DFT results

Task: estimate the LDA + Kubo-Greenwood on PBEsol geometries result for randomly placed Ir atoms on Al sites in IrAl [Pm-3m] (11.8 per 100 lattice sites, or 24% of the Al sites, atoms at rest, averaged over directions) (remark: not checked against measurements; spin-orbit coupling, which is left out, would probably raise it; a cell changed shape, which a film might not allow).
Answer: residual resistivity ρ0 187 uOhm cm and ratio of residual resistivity ρ0 to defect content 16 μΩ cm per % of sites

Task: estimate the r2SCAN result for an O vacancy in amorphous In-Ga-Zn oxide (In:Ga:Zn = 1:1:2) (mean over O sites bonded to 2 Ga + 2 Zn) (remark: a learned potential made the glass; not checked against measurements).
Answer: energy relative to the average O site, charge +2 0.30 eV

Task: estimate the B2GP-PLYP-D3(BJ)//ωB97X-D3(BJ) result for dissociative ionization of gaseous SeO(OH)2 to SeO(OH)⁺ + OH + 2e⁻ by electron impact (remark: not checked against measurements).
Answer: thermodynamic threshold (T = 0 K) 11.73 eV

Q: What does r2SCAN+rVV10 give for tetragonal (P42/nmc) ZrO2 with Ge on 12.5% of the cation sites, the dopants occupying adjacent cation planes in turn, normal to the b axis of the polar phase (relaxed lattice, Zr28Ge4O64 simulation cell)?
A: The average AIM (Bader) charge of Ge is 2.50 e, the average AIM (Bader) charge of Zr is 2.70 e and the average AIM (Bader) charge of O is -1.34 e.

Task: estimate the PBEsol on r2SCAN+rVV10 geometries result for the 6-cation-layer rutile (P42/mnm) SnO2(100) slab in vacuum (2×1 in-plane cell, uptake of 2 NH3 per face per 30 Å²) (remark: not checked against measurements; sensitive to the arrangement of H).
Answer: absolute vacuum-level difference between the two surfaces 0.00 eV

Task: estimate the r2SCAN with HSE06 band edges result for an Al substitutional on Cu (Al_Cu) in cuprite (Cu2O) (remark: a further charge may be stable).
Answer: most positive stable charge state 2 e and lowest stable charge state 0.00 e

Q: What does DD-r2SCAN + one-dimensional multiphonon theory with HSE06 coupling give for a Se substitutional on O (Se_O) in InGaZnO4 [P2/m] (ordered-cation cell, O site, neighbours 1 Ga + 3 In, d_avg = 2.15 Å, M = 1 μB (q = +3), M = 0 μB (q = +2), metastable at q = +2) (remark: it has rearranged away from the named sites; one charge is never the lowest (negative U); an unsure charge correction; one vibration describes it poorly; other routes probably dominate; such values missed their lab check badly, and real capture can be far faster)?
A: The electron capture cross-section σn at room temperature via direct multiphonon emission, defect charge q = +3 before capture is 2.5e-17 cm².

Task: estimate the PBE0-D3(BJ) result for the gas-phase reaction SiMe2Cl2 + H2O → SiMe2Cl(OH) + HCl.
Answer: absolute value of the TS imaginary frequency 164 cm^-1, O-H distance of the breaking bond at the TS 1.029 Å, Si-Cl distance of the breaking bond at the TS 2.568 Å, r‡(Cl···H), forming 1.833 Å and r‡(Si···O), forming 1.814 Å

Task: estimate the HSE06 result for a Mg monovacancy (V_Mg) in MgO (charge +2, spin 2, about D4h symmetry, nucleus: O with 5 Mg at 2.13 to 2.25 Å, with the most spin, mean of 4 alike) (remark: HSE06, which gave the structure, may spread the hole too far).
Answer: ¹⁷O Fermi contact term -11.2 MHz, b(¹⁷O) in A∥ = a + 2b -28.1 MHz, nuclear quadrupole coupling constant of ¹⁷O -14.2 MHz, η 0.05, site spin magnetisation (Voronoi-cell integration) 0.767 electrons and s-orbital spin population in the atom's PAW sphere 0.011 electrons

Q: What does HSE06+D3(BJ)//r2SCAN+rVV10 give for Bi2 cluster adsorbed on the clean (-111) surface of monoclinic HfO2 (unreacted with the surface) (remark: the same calculation in r2SCAN+rVV10 missed its lab check)?
A: The energy of the heaped or upright form less the flat-lying form is 0.95 eV.

Task: estimate the r2SCAN+rVV10 result for the coincidence interface of Si-terminated CoSi2(111) with β-Si3N4(0001) (4:1 heterointerface supercell, azimuthal angle 0°, misfit strain of -1.2% and -1.2% accommodated in Si3N4) (remark: the same calculation in r2SCAN missed its lab check; an idealized interface).
Answer: adhesion energy 3.51 J/m2

Q: What does transition-state theory on optB88-vdW//r2SCAN+rVV10 (no better than guessing on published processes) give for the initial uptake of MoF6 with no inhibitor on bare Cu(100) vs. amorphous Si3N4, NH2 and NH densities 4.3 and 4.3 nm⁻² (precursor pressure of 10 Pa) (remark: r2SCAN+rVV10 missed its lab check on sticking probabilities; first steps on ideal surfaces, not a film's selectivity; one patch of a glass that a learned potential made; the limits are for a further step that takes 1 s or no time; the slab has a lower form; this approach missed its lab check on selectivity; uptake on Cu(100) may be too high)?
A: The minimum log10 ratio of the uptake rate on Cu(100) to that on Si3N4 at 250 °C is -9.8, the minimum log10 ratio of the uptake rate on Cu(100) to that on Si3N4 at 400 °C is -9.5, the minimum log10 ratio of the uptake rate on Cu(100) to that on Si3N4 at 550 °C is -10.5, the upper limit of the common logarithm of the uptake rate on Cu(100) divided by that on Si3N4, 250 °C is 0.5, the upper limit of the common logarithm of the uptake rate on Cu(100) divided by that on Si3N4, 400 °C is -0.6 and the upper limit of the common logarithm of the uptake rate on Cu(100) divided by that on Si3N4, 550 °C is -0.2.

Q: What does r2SCAN+rVV10 give for bare InAs(110) (remark: a thin slab's edges, which may be those of its other face)?
A: The energy of the top of the valence band relative to the vacuum level is -5.11 eV and the conduction band minimum relative to the vacuum level is -4.15 eV.

Q: What does r2SCAN-D4//PBE0-D3(BJ) give for the gas-phase reaction InH2(NHMe) → InH + MeNH2 (remark: not checked against measurements)?
A: The reaction enthalpy at 298 K is 34.9 kJ/mol.

Task: estimate the PBEsol on rescaled r2SCAN geometries result for (0001) cleavage of Zn [P6_3/mmc] (split where the atomic layer spacing is 2.46 Å) (remark: not checked against measurements).
Answer: relaxed work of separation W_sep in the 1×1 surface cell (both surfaces combined) 0.931 J/m2, sum of the unrelaxed surface energies of the two cleavage faces (γ1 + γ2) 0.926 J/m2 and rigid-block cohesive strength estimated at the separation of maximum traction in r2SCAN 6.04 GPa

Q: What does r2SCAN+rVV10 give for the Cu_6 cluster on Mo(110) with a 1/2 ML (2×1) O overlayer in threefold hollows (unreacted with the surface) (remark: this method missed its lab check; a larger cell may hold a lower, longer shape)?
A: The energy of the heaped or upright form less the flat-lying form is 0.26 eV.

Q: What does r2SCAN+rVV10 give for a full inhibitor layer of phenol (bound by phenol → C6H5O* + H*, opening a bond of the surface) on a-Si3N4 with 4.3 NH2/nm² and 4.3 NH/nm² (1.7 molecules per nm² in a 1.16 nm² surface cell) (remark: one patch of a glass that a learned potential made; sensitive to the site; the slab has a lower form)?
A: The average O-Si bond length to the surface is 1.67 Å, the average Bader partial charge of the largest surface-bound fragment of a molecule is -0.86 e and the change in the cell's dipole moment from the uninhibited surface (positive if its positive end points outward) is -0.17 e Å.

Task: estimate the r2SCAN + transition-state theory result for an O vacancy in amorphous In-Ga-Zn oxide (In:Ga:Zn = 10:1:1) (177-atom sample no. 1) (remark: a learned potential made the glass; not checked against measurements).
Answer: log₁₀(D / cm² s⁻¹) in charge state +2 at 100 °C -16.9, log₁₀(D / cm² s⁻¹) in charge state +2 at 200 °C -13.8, log₁₀(D / cm² s⁻¹) in charge state +2 at 300 °C -11.7 and log₁₀(D / cm² s⁻¹) in charge state +2 at 400 °C -10.2

Q: What does r2SCAN give for Ni migration by the interstitial mechanism in beta-Ga2O3 [C2/m] (path: the lowest for long-range travel along one line, charge +2) (remark: a rival form or path lies close; the supercell may bias an open shell's anisotropy; not checked against measurements)?
A: The slope of migration energy vs. tensile biaxial strain in the (001) plane is -73 meV/% and the strain sensitivity of the diffusion (migration) barrier, ∂Em/∂ε, uniaxial stress along [100], tension positive is -43 meV/%.

Task: estimate the HSE06 result for a K interstitial (K_i) in h-BN.
Answer: d_min(K–N), q = +1 2.58 Å and d_min(K–B), q = 0 2.40 Å

Q: What does LAK + Landauer transport give for the L12 Al3Sc(111) / 4 atomic planes of hcp Ru(0001) / L12 Al3Sc(111) junction (films in order from the bottom, supercell of 3/13/3 surface cells, strained ≤ 1.8% to match, close-packed rows of each film at 16° then 16° to those of the film below, no misorientation between the two leads) (remark: the same calculation in r2SCAN missed its lab check on sharp joins of pure metals; an idealized interface)?
A: The ASR (area-specific resistance) is 2.00 fΩ m², the average reflection probability R is 52.2 % and the specific Landauer conductance (per unit area) is 0.2610 ×10¹⁵ S/m².

Q: What does HSE06 on r2SCAN geometries give for a Zn atom (bonded to 4 O; 3.26 Å from the defect) at an O vacancy (charge +2; the missing O was bonded to 3 In; nearest metals In at 2.2 Å, In at 2.4 Å, In at 2.6 Å, In at 3.2 Å and Zn at 3.3 Å) in In-Zn-O in the amorphous phase (In:Zn at. ratio 2:1) (remark: such values missed their lab check; a learned potential made the glass)?
A: The ⁶⁷Zn quadrupolar coupling constant C_Q is 10.3 MHz.

Task: estimate the scalar-relativistic LDA result for an isolated pair of neutral Rb and Cd atoms (lowest electronic state found, relative to the separate atoms) (remark: not checked against measurements).
Answer: pair potential V(r) at r = 0.7 Å 887.6 eV, pair potential V(r) at r = 0.8 Å 541.0 eV, pair potential V(r) at r = 0.9 Å 330.4 eV, pair potential V(r) at r = 1 Å 206.9 eV, pair potential V(r) at r = 1.1 Å 133.7 eV and pair potential V(r) at r = 1.2 Å 88.76 eV

Q: What does r2SCAN give for Cu diffusion by exchange with a vacancy in Ta2C [P-3m1] (substitutional on the Ta site, paired with V_Ta) (remark: this method missed its lab check)?
A: The Ea for diffusion at constant cv is 2.51 eV.